Computed values

According to SevenNet-l3i5+D3(BJ) (machine-learned potential), the lutetium yttrium oxide Lu3YO6 [No. 6] has a bulk elastic modulus of 151 GPa.
At the SevenNet-0+D3(BJ) (machine-learned potential) level, the point defect P_Te (3-fold site) in Sb4Se3Te3 [No. 2] (sublattice concentration 1/9) shows an energy of substitution of 0.7 eV.
According to HSE06@PBE, the (11-20) surface of Li4CdP2 [R-3m] (4.4 Å film) has a theoretical lowest direct band-gap energy E_dir of 2.001 eV.
According to rigid-ion Morse (force field), the (010) surface of barium strontium oxide BaSr4O5 [No. 71] (film thickness 7.8 Å) has a surface energy γ of 0.6 J/m².
At the PET-OMat-S (machine-learned potential) level, the (100) surface of Ti2CSi [Pmn21] (7.5 Å film) shows a surface energy γ of 1.9 J/m².
According to revTPSS, the point defect Ta_Nb in rock-salt niobium carbide [No. 225] (sublattice concentration 1/16) (remark: doubtful: it includes the strain energy of another functional's geometry) has an energy of substitution of -0.1 eV.
According to LDA, the (10-10) surface of NiAs-type SnCu (film thickness 3.5 Å) has a work function Φ of 4.5 eV.
According to RPBE, the (100) surface of rock-salt GeTe [Fm-3m] (12.0 Å film) (remark: doubtful: it includes the strain energy of another functional's geometry) has a surface energy γ of 0.0 J/m².
According to SCAN, a neutral N vacancy in AlBN2 [P-4m2] (32-atom cell) has a total magnetization of the cell of 1 μB and a largest atomic spin magnetic moment of 0.148 μB.
At the MACE-MPA-0 (machine-learned potential) level, Mg2GeSiN4 [No. 4] shows a bulk elastic modulus of 155 GPa.
According to HSE06, InGa3As2Sb2 [No. 156] has a theoretical bandgap energy of 0.0 eV.
According to PBEsol, a neutral B interstitial in Nb3In [Pm-3n] (32-atom cell) has a mean density of states in a window of roughly ±0.4 eV centred on E_F of 1.087 states/eV per atom.